First-principles data

At the LDA level, Ir4S3OCl4 [P3m1] shows a V/N of 17.7 Å³ per atom.

At the MACE-MPA-0 (machine-learned potential) level, the K-Rb-Sr-Bi compound KRb3Sr4Bi4 [I4mm, tetragonal] shows a shear sound speed (polycrystalline) of 1.173 km/s and a Debye temperature Θ<sub>D</sub> from the average sound velocity of 108.5 K.

At the PET-OMat-S (machine-learned potential) level, RbMgBi [P4/nmm] (biaxially strained by -1.5% in the (110) plane) shows a strain energy of 1.978 meV per atom and a direction-averaged in-plane stress σ<sub>ip</sub> (positive for tension) of -0.595 GPa.

According to r²SCAN, Y<sub>2</sub>Se<sub>2</sub>S [P-1] (remark: doubtful) has an electron effective mass m* of 0.43 m₀.

According to MACE-MPA-0 (machine-learned potential), CdGa<sub>2</sub>SiAs<sub>4</sub> [I-42m] has a lowest zone-center optical phonon frequency (negative if imaginary) of 54.75 cm⁻¹.

At the TM level, AgCuIn [I4mm] shows a N(E) within ~0.2 eV of E<sub>F</sub> of 0.240 states/eV per atom and an avg. Fermi velocity v<sub>F</sub> of 12.12 10⁵ m/s.

According to HSE, In<sub>4</sub>NP<sub>2</sub>As [R3m] (remark: without LO-TO splitting) has an ω<sub>max</sub>(Γ) of 514 cm⁻¹.

According to PET-OMAD-S (machine-learned potential), Cd<sub>2</sub>Si [Fm-3m] has a V/N of 21.5 Å³ per atom.

At the vdW-DF3-opt2 level, LaPt<sub>2</sub>Al<sub>2</sub> [P4/mmm] shows a V/N of 19.7 Å³ per atom.

At the r²SCAN level, Sr<sub>3</sub>CaSe<sub>8</sub> [P2] (remark: without LO-TO splitting) shows an ω<sub>max</sub>(Γ) of 249 cm⁻¹.

At the vdW-DF2 level, ScCu<sub>2</sub>O<sub>4</sub> [I4<sub>1</sub>/a] shows a N(E) within ~0.4 eV of E<sub>F</sub> of 0.491 states/eV per atom and a largest atomic spin magnetic moment of 0.001 μB.

At the HSE06+D3 level, Bi<sub>4</sub>P<sub>2</sub>S<sub>3</sub> [P-3m1] shows a crystallographic density D<sub>x</sub> of 7.215 g cm⁻³, an average nearest-neighbour interatomic distance of 2.765 angstrom, an a-axis lattice constant of 4.029 angstrom, a lattice parameter c of 16.27 angstrom and an average P-site bond length (6 nearest neighbors) of 2.897 angstrom.

According to rev-vdW-DF2, Ta<sub>2</sub>AuZn [Cmm2] has a N(E) within ~0.2 eV of E<sub>F</sub> of 0.595 states/eV per atom and an avg. Fermi velocity v<sub>F</sub> of 4.772 10⁵ m/s.

According to r²SCAN, SrAuZnSi2 [I-4m2] has a formation energy of -0.47 eV atom⁻¹.

According to GGA-PBEsol, TiPtNiAl [F-43m] has a N(E) within ~0.2 eV of E<sub>F</sub> of 0.847 states/eV per atom, an avg. Fermi velocity v<sub>F</sub> of 2.940 10⁵ m/s, a direction-averaged Drude plasma frequency of 3.832 eV and a ⟨ρλ⟩ (orientational average) of 10.43 10⁻¹⁶ Ω m².

At the GGA-PBEsol level, Sr<sub>2</sub>Mg<sub>2</sub>SiGe [P4mm] shows a N(E) within ~0.2 eV of E<sub>F</sub> of 0.106 states/eV per atom, a Voigt–Reuss–Hill shear modulus of 32.25 GPa, a Young's modulus (Voigt–Reuss–Hill average) of 77.74 GPa, a second-order elastic constant C<sub>11</sub> of 92.69 GPa, a second-order elastic constant C<sub>12</sub> of 15.04 GPa and a second-order elastic constant C<sub>13</sub> of 27.54 GPa.

According to mBEEF, ScCd<sub>2</sub>BiO<sub>6</sub> [R3] (in the ScZn<sub>2</sub>BiO<sub>6</sub> lattice) has a calculated E<sub>g</sub> of 2.21 eV.

According to HSE, SnSi<sub>7</sub> [Cm] has a calculated E<sub>g</sub> of 0.83 eV.

At the GGA-PBEsol level, CuZn2AlS4 [I-42m] shows a harmonic mean of the directional hole effective masses of 0.570 m₀, a Voigt–Reuss–Hill shear modulus of 35.42 GPa, a Young's modulus (Voigt–Reuss–Hill average) of 93.23 GPa, a second-order elastic constant C<sub>11</sub> of 112.9 GPa, a second-order elastic constant C<sub>12</sub> of 68.83 GPa and a second-order elastic constant C<sub>13</sub> of 70.52 GPa.

According to GGA-PBEsol, HfNbGe<sub>2</sub> [Imm2] has a N(E) within ~0.2 eV of E<sub>F</sub> of 0.898 states/eV per atom, an avg. Fermi velocity v<sub>F</sub> of 2.518 10⁵ m/s, a direction-averaged Drude plasma frequency of 3.367 eV and a ⟨ρλ⟩ (orientational average) of 15.15 10⁻¹⁶ Ω m².

At the GGA-PBEsol level, HgZn<sub>3</sub>SeTe<sub>2</sub>S [Pm] shows a shear sound speed (polycrystalline) of 1.930 km/s and a Debye temperature Θ<sub>D</sub> from the average sound velocity of 218.6 K.

According to HSE, RuRhSn<sub>4</sub> [I422] has a V/N of 19.3 Å³ per atom.

According to DD-r2SCANH, Li5GaO4 [P2/m] (on the lattice of Li5InO4) has a calculated minimum direct band gap of 6.235 eV.

At the spline MEAM (force field) level, W [Pm-3n] (+0.75% biaxial strain in the (001) plane) (remark: without LO-TO splitting) shows an ω<sub>max</sub>(Γ) of 244 cm⁻¹.